{"compound": "orthorhombic Cs3RbOI2", "space_group": "Immm, orthorhombic", "system": "+1% equibiaxial strain in (001)", "method": "PET-OMat-S (machine-learned potential)", "E_strain [meV per atom]": 0.602, "half-trace of the in-plane stress tensor (compression negative) [GPa]": 0.199}
{"compound": "rhombohedral In7PAs4Sb2", "space_group": "R3m, rhombohedral", "system": "+3% equibiaxial strain in (10-10)", "method": "DFT-PBEsol", "E_strain [meV per atom]": 14.71, "half-trace of the in-plane stress tensor (compression negative) [GPa]": 2.643}
{"compound": "monoclinic Co2Cu4Al intermetallic", "space_group": "C2/m, monoclinic", "system": "-3% equibiaxial strain in (001)", "method": "EAM (force field)", "remark": "doubtful: it relaxed to a cell whose proportions differ from the given one's by over 8%", "E_strain [meV per atom]": 13.34, "half-trace of the in-plane stress tensor (compression negative) [GPa]": -6.090}
{"compound": "orthorhombic SrCaMg2Zn2Ge4", "space_group": "C222, orthorhombic", "system": "uniaxial [001] strain of -1%", "method": "DFT-PBEsol", "E_strain [meV per atom]": 0.509, "uniaxial stress σ (positive in tension) [GPa]": -0.628}
{"compound": "TiVWCo9", "space_group": "R3m", "system": "-3.6% biaxial strain in the (11-20) plane", "method": "DFT (r2SCAN)", "remark": "doubtful", "E_strain [meV per atom]": 49.97}
{"compound": "tetragonal YHf2Al4 intermetallic", "space_group": "I4/mmm, tetragonal", "system": "-0.8% equibiaxial strain in (001)", "method": "BEEF-vdW", "E_strain [meV per atom]": 1.717, "half-trace of the in-plane stress tensor (compression negative) [GPa]": -1.628}
{"compound": "alpha-quartz GeO2", "space_group": "P3_121, trigonal", "system": "uniaxial [0001] strain of -3%, laterally clamped", "method": "rigid-ion Morse (force field)", "E_strain [meV per atom]": 1.869, "uniaxial stress σ (positive in tension) [GPa]": -1.207}
{"compound": "orthorhombic yttrium platinum aluminum germanide (YPtAlGe)", "space_group": "Cmcm, orthorhombic", "system": "-3% equibiaxial strain in (001)", "method": "PET-OMAD-S (machine-learned potential)", "E_strain [meV per atom]": 13.26, "half-trace of the in-plane stress tensor (compression negative) [GPa]": -4.045}
{"compound": "cubic TiNbZn4 intermetallic", "space_group": "F-43m, cubic", "system": "(001)-plane biaxial strain: -4.5%, cell clamped out of plane", "method": "PET-MAD-S 1.6 (machine-learned potential)", "E_strain [meV per atom]": 66.02, "half-trace of the in-plane stress tensor (compression negative) [GPa]": -17.91}
{"compound": "Mo3Ru3AgAl", "space_group": "Pmm2", "system": "+1.5% shear strain between [010] and [001]", "method": "MACE-MPA-0 (machine-learned potential)", "E_strain [meV per atom]": 0.406, "σ_shear [GPa]": 0.583}
{"compound": "cubic molybdenum manganese iridium germanide (MoMnIrGe)", "space_group": "F-43m, cubic", "system": "uniaxial [001] strain of +1%", "method": "SevenNet-l3i5 (machine-learned potential)", "E_strain [meV per atom]": 0.082, "uniaxial stress σ (positive in tension) [GPa]": 0.164}
{"compound": "orthorhombic FeCoPtNi intermetallic", "space_group": "Pmmm, orthorhombic", "system": "(001)-plane biaxial strain: +1%, cell clamped out of plane", "method": "EAM (force field)", "E_strain [meV per atom]": 2.721, "half-trace of the in-plane stress tensor (compression negative) [GPa]": 3.633}
{"compound": "monoclinic BaBiO3", "space_group": "C2/m, monoclinic", "system": "[010]–[100] shear strain: +1.8%", "method": "PET-OMAD-S (machine-learned potential)", "E_strain [meV per atom]": 0.576, "σ_shear [GPa]": 0.628}
{"compound": "tetragonal SrSnO3", "space_group": "I4/mcm", "system": "+3% biaxial strain in the (001) plane", "method": "DFT-PBEsol", "E_strain [meV per atom]": 18.44, "half-trace of the in-plane stress tensor (compression negative) [GPa]": 7.374}
{"compound": "tetragonal Cu2CrGeSe4", "space_group": "I-42m, tetragonal", "system": "+3% equibiaxial strain in (001)", "method": "CHGNet 0.3.0 (machine-learned potential)", "E_strain [meV per atom]": 4.234, "half-trace of the in-plane stress tensor (compression negative) [GPa]": 0.956}
{"compound": "wurtzite CdO", "system": "uniaxial [11-20] strain of -1%", "method": "DFT-PBEsol", "E_strain [meV per atom]": 0.232, "uniaxial stress σ (positive in tension) [GPa]": -0.463}